DFT results

[r2SCAN+rVV10] bare Al(111) slab, surface Al atom (bonded to 9 Al, and to Ga of the adsorbate; 0.1 Å above the adsorbate-free surface's top heavy atom; one of 2 alike) beside reacted GaMe3 (split into C2H6Ga (on Al) and CH3 (on Al)), surface concentration Γ = 0.91 nm⁻² (remark: other products may be lower): lower end of the Al–Al bond-length range = 2.78 Å, length of the longest aluminum–aluminum bond = 2.91 Å, surface–adsorbate Al–Ga bond length = 2.66 Å